Computed values

We ran r2SCAN+rVV10//rev-vdW-DF2 on the elementary step TiBr3* + * → TiBr2* + Br* on C54-TiSi2(111) with Si termination (remark: this method puts whole depositions too far uphill) and found that its ΔEr (each adsorbed species calculated separately) is -0.09 eV.